Simulation summary

We ran DFT-PBEsol on Cd4AsPCl2 (space group P1) and found that its ΔE_f is -0.4 eV/atom.
When NaAu2N (space group P4/mmm) is calculated with SevenNet-l3i5 (machine-learned potential), the ΔE_f is 0.3 eV/atom.
We ran DFT-PBE on alpha-lithium aluminum oxide and found that its lowest zone-center optical phonon frequency (negative if imaginary) is 235.8 1/cm and its average high-frequency dielectric constant is 3.096.
When MgHgTe2 (magnesium mercury telluride) (space group #156) is calculated with MACE-MPA-0 (machine-learned potential) (remark: without LO-TO splitting), the top zone-centre optical mode is 224 1/cm.
We ran DFT-PBEsol on NbP (niobium phosphide) (space group #109) (under biaxial strain of +0.5% in the (001) plane) and found that its strain perpendicular to the (001) plane is -0.545 %.
When TiNb3Ru8Al4 (space group R-3m) (+1.2% biaxial strain in the (0001) plane) is calculated with MS2, the cell volume per atom is 15 Å³/atom.
When Pb2BiTaO6 (lead bismuth tantalum oxide) (space group #25) (at 3 GPa) is calculated with rev-vdW-DF2, the m_e* is 0.50 m_e.
We ran rev-vdW-DF2 on HfZrSi2O8 (space group Amm2) (at 1.5 GPa) and found that its m_e* is 0.38 m_e.
When Si2COS (space group #9) (uniaxial [010] strain of -0.8%) is calculated with PBE0@PBE, the calculated energy gap is 4.5 eV.
We ran DFT-PBEsol on Ti3W3Ru7 intermetallic (space group #160) (under biaxial strain of -1.2% in the (0001) plane) and found that its cell volume per atom is 15 Å³/atom.
We ran MACE-MPA-0 (machine-learned potential) on Pb2CGe (space group P3m1) (remark: without LO-TO splitting) and found that its top zone-centre optical mode is 437 1/cm.
We ran HSE06@PBE on Li8SrCaB4O12 (space group P2/m) (+3% shear strain between [001] and [010]) (remark: doubtful: the step to a band edge, which was taken from another method's bands, may not hold here) and found that its calculated energy gap is 6.3 eV.